Computed values

Task: estimate the r2SCAN with semicore states result for an O atom (bonded to 3 In and 1 Ga at 1.95 to 2.62 Å) in amorphous InGaZnO4 of low density (4.75 g/cm³) (defect-free, quenched sample 5) (remark: such values missed their lab check; a learned potential made the glass).
Answer: ¹⁷O C_Q -3.67 MHz